formula  space group  theory  remark  result
Lu$_{2}$BiSbO$_{8}$  C2  DFT-HSE06  -  highest zone-centre vibration of the computed cell 726.1 cm⁻¹; energy of mixing from LuBiO4 and LuSbO4 in the C2/c structure 6.842 meV/atom
ordered NiSn$_{0.5}$Ge$_{1.5}$  Pn$\bar{3}$m  DFT-PBEsol  -  highest zone-centre vibration of the computed cell 257.2 cm⁻¹; energy of mixing from NiSn2 and NiGe2 in the Fm-3m structure 43.55 meV/atom
HfZr$_{2}$GeO$_{8}$  I$\bar{4}$2m  r2SCAN+D3(BJ)  -  highest zone-centre vibration of the computed cell 771.6 cm⁻¹; energy of mixing from Zr3GeO8 and Hf3GeO8 in the I-42m structure -0.998 meV/atom
Mg2Cd4SeSTe4  Cm, No. 8  DFT-HSE06  -  highest zone-centre vibration of the computed cell 266.6 cm⁻¹; energy of mixing from MgCd2STe2 and MgCd2SeTe2 in the P3m1 structure -0.737 meV/atom
ordered Mo$_{0.5}$W$_{0.5}$S$_{2}$  P$\bar{6}$m2  GFN1-xTB (tight binding)  doubtful: it relaxed to a cell whose proportions differ from the given one's by over 8%  highest zone-centre vibration of the computed cell 444.9 cm⁻¹
ordered Cd$_{0.75}$Hg$_{0.25}$Te  P$\bar{4}$3m  DFT-PBEsol  -  highest zone-centre vibration of the computed cell 147.4 cm⁻¹; energy of mixing from CdTe and HgTe in the F-43m structure 3.382 meV/atom
In$_{4}$AlAs$_{2}$NSb$_{2}$  Cm  PET-OMat-S (machine-learned potential)  -  highest zone-centre vibration of the computed cell 427.8 cm⁻¹
ordered Mg$_{0.4}$Cd$_{0.6}$O  Imm2  DFT-r2SCAN  -  highest zone-centre vibration of the computed cell 575.9 cm⁻¹
CuAuS$_{4}$Cl$_{2}$  C2  SevenNet-0+D3(BJ) (machine-learned potential)  -  highest zone-centre vibration of the computed cell 471.9 cm⁻¹; energy of mixing from AuS2Cl and CuS2Cl in the C2221 structure 7.156 meV/atom
Si3GeS4Se4  Imm2  r2SCAN+D3(BJ)  -  highest zone-centre vibration of the computed cell 589.9 cm⁻¹; energy of mixing from SiSSe and GeSSe in the Cmmm structure 1.875 meV/atom
Rh$_{3}$P$_{3}$I$_{4}$Cl$_{2}$  Cm  rVV10  -  highest zone-centre vibration of the computed cell 497.6 cm⁻¹; energy of mixing from RhPCl2 and RhPI2 in the P3m1 structure -3.242 meV/atom
AgBC4PN3  R3m  PET-OMAD-S (machine-learned potential)  -  highest zone-centre vibration of the computed cell 2264 cm⁻¹
Cs$_{2}$KNb$_{3}$O$_{9}$  P3m1  DFT-PBEsol  -  highest zone-centre vibration of the computed cell 826.7 cm⁻¹
Cu$_{2}$HgSiSTe$_{3}$  Cm  DFT-r2SCAN  -  highest zone-centre vibration of the computed cell 447.9 cm⁻¹
K$_{2}$Li$_{4}$BiAs  Pmm2  DFT-HSE06  -  highest zone-centre vibration of the computed cell 429.5 cm⁻¹; energy of mixing from KLi2As and KLi2Bi in the Pmmn structure 11.79 meV/atom
Ba$_{4}$RhAsBrCl  P2/m  DFT-r2SCAN  -  highest zone-centre vibration of the computed cell 152.8 cm⁻¹; energy of mixing from Ba4RhAsBr2 and Ba4RhAsCl2 in the P2/m structure -1.879 meV/atom
FeAsTe  P2$_{1}$/c  DFT-HSE06  -  highest zone-centre vibration of the computed cell 348.0 cm⁻¹
MgCd2ZnS3O  Pm  DFT-HSE06  -  highest zone-centre vibration of the computed cell 527.7 cm⁻¹; energy of mixing from MgCd2ZnO4 and MgCd2ZnS4 in the Pm structure 45.89 meV/atom
Cu$_{2}$ZnSnSe$_{2}$S$_{2}$  Cmm2  DFT-HSE06  -  highest zone-centre vibration of the computed cell 322.9 cm⁻¹; energy of mixing from Cu2ZnSnS4 and Cu2ZnSnSe4 in the P-42m structure 6.847 meV/atom
KTaO$_{3}$  Amm2  DFT-r2SCAN  -  highest zone-centre vibration of the computed cell 929.3 cm⁻¹
Cs2NaAsCl6  Fm-3m, cubic  DFT-HSE06  -  highest zone-centre vibration of the computed cell 274.3 cm⁻¹
CdInGaSnAs4  I-4  DFT-r2SCAN  -  highest zone-centre vibration of the computed cell 243.2 cm⁻¹; energy of mixing from CdIn2SnAs4 and CdGa2SnAs4 in the I-42m structure -2.747 meV/atom
InAl3Ga3P4Sb3  Cm  DFT-HSE06  -  highest zone-centre vibration of the computed cell 428.8 cm⁻¹; energy of mixing from InGa6P4Sb3 and InAl6P4Sb3 in the Cm structure 1.294 meV/atom
SnPb$_{2}$O$_{4}$  P1  r2SCAN+rVV10  -  highest zone-centre vibration of the computed cell 680.9 cm⁻¹; energy of mixing from Sn3O4 and Pb3O4 in the P21/c structure -58.33 meV/atom